{"formula": "La2CuIrO6", "sg": "P21/c", "xc": "r2SCAN", "density [g/cm3]": 8.32}
{"formula": "hexagonal Am(CO3)F", "sg": "P-62m", "xc": "r2SCAN shifted to the HSE06 gap", "lowest photon energy with direct absorption coefficient α_dir ≥ 1 μm⁻¹ [eV]": 3.37, "calculated E_onset − Eg [eV]": 0.00, "lowest photon energy with direct absorption coefficient α_dir ≥ 10 μm⁻¹ [eV]": 3.37, "α at 589 nm (direct transitions only) [per μm]": 0.00, "maximum theoretical PV efficiency for a 0.5-micrometer-thick absorber (direct absorption only) [%]": 1.9}
{"formula": "orthorhombic Sc5PS4", "sg": "Immm", "xc": "HSE06", "calculated band gap [eV]": 0.0}
{"formula": "orthorhombic Ag2AuZn2", "sg": "Immm", "xc": "r2SCAN", "heat of formation [eV atom⁻¹]": 0.0}